B2 AlNi; LDA (remark: without LO-TO splitting); top optical phonon: 309 cm-1
NiAs-type PtSn (P63/mmc); PBE; density of states within about 0.2 eV of the Fermi level: 0.383 states/eV per atom; mean Fermi velocity: 10.01 10⁵ m/s
TaSiC2 (P3m1); MACE-MPA-0 (machine-learned potential); energy of formation: 0.03 eV/atom
orthorhombic Pt2Ti (Cmmm), fixed TiAl2 cell; SCAN; calculated band gap: 0.00 eV